Simulation summary

orthorhombic La4Ni3Sn8 in Pmm2 was studied in r2SCAN+rVV10, where its net moment equals 0.00 μB per atom.